Crystal	Space group	Case	Theory	Result
La-Ru-Al-Ga compound La4Ru4AlGa	C2, monoclinic	(100)-plane biaxial strain: +1.2%	DFT (r2SCAN)	first-shell Ru bond distance (max.) 3.269 Å; out-of-plane strain ε⊥ for the (100) orientation -1.254 %
La-Ru-Ga compound La3RuGa	Fmmm, orthorhombic	-	DFT (r2SCAN)	first-shell Ru bond distance (max.) 3.378 Å
Ru3Ni3Ge2Si2	Cm	-1% biaxial strain in the (010) plane	DFT (r2SCAN)	first-shell Ru bond distance (max.) 3.167 Å; out-of-plane strain ε⊥ for the (010) orientation 0.991 %
V6CrRu	Cmmm	at 20 GPa	DFT (r2SCAN)	first-shell Ru bond distance (max.) 2.513 Å; (V − V0)/V0 -7.283 %